Computed values

Q: What does PBE give for the (110) tetragonal HfRu2Sc surface (space group P4/mmm) (t_film = 9.1 Å)?
A: The E_surf is 2.19 J m⁻².

Q: What does r2SCAN give for the (100) delta′-NTi2 surface (t_film = 10.3 Å)?
A: The E_surf is 2.04 J m⁻².

Task: estimate the PBE result for the (001) surface of FeTi2S4 (space group C2/m) (15.0 Å film) (remark: doubtful).
Answer: E_surf 1.52 J m⁻²

Task: estimate the LDA result for the (0001) surface of Zr3CN (space group R-3) (21.1 Å film) (remark: doubtful: it includes the strain energy of another functional's geometry).
Answer: E_surf 3.03 J m⁻²

Q: What does PET-OMat-S+D3(BJ) (machine-learned potential) give for the (100) tetragonal AlLaO3 surface (space group I4/mcm) (t_film = 10.8 Å)?
A: The E_surf is 1.65 J m⁻².

Task: estimate the SevenNet-l3i5 (machine-learned potential) result for the (11-20) rhombohedral Cd5S2SeTe2 surface (space group R3m) (t_film = 6.5 Å).
Answer: E_surf 0.23 J m⁻²

Q: What does PBE give for the (001) orthorhombic TaW2 surface (space group Fmmm) (t_film = 6.8 Å)?
A: The E_surf is 3.30 J m⁻².

Task: estimate the PBEsol result for the (110) cubic GeRu surface (space group Pm-3m) (t_film = 12.7 Å).
Answer: E_surf 1.51 J m⁻²

Q: What does PBE give for the (110) zinc-blende GaN surface (space group F-43m) (t_film = 4.9 Å) (remark: doubtful: it includes the strain energy of another functional's geometry)?
A: The E_surf is 1.92 J m⁻².

Q: What does MACE-MPA-0 (machine-learned potential) give for the (100) monoclinic AlIn2N5Sc2 surface (space group C2/m) (t_film = 4.6 Å)?
A: The E_surf is 2.11 J m⁻².

Task: estimate the PBE result for the (100) monoclinic NiRu surface (space group C2/m) (t_film = 4.2 Å) (remark: doubtful: it includes the strain energy of another functional's geometry).
Answer: E_surf 2.47 J m⁻²

Task: estimate the PET-OMat-S (machine-learned potential) result for the (11-20) rhombohedral N2SnZn surface (space group R3m) (t_film = 5.1 Å).
Answer: E_surf 1.27 J m⁻²

Task: estimate the PBE result for the (0001) corundum-type In2S3 surface (t_film = 11.7 Å) (remark: doubtful: it includes the strain energy of another functional's geometry).
Answer: E_surf 0.11 J m⁻²

Q: What does MEAM (force field) give for the (110) B2 CoFe surface (t_film = 5.9 Å)?
A: The E_surf is 2.49 J m⁻².

Task: estimate the PBE result for the (10-10) trigonal Ag2F surface (space group P-3m1) (t_film = 7.5 Å) (remark: doubtful: it includes the strain energy of another functional's geometry).
Answer: E_surf 0.53 J m⁻²

Task: estimate the MACE-MPA-0 (machine-learned potential) result for the (010) orthorhombic GeSi5W3 surface (space group Fmm2) (t_film = 13.7 Å).
Answer: E_surf 2.00 J m⁻²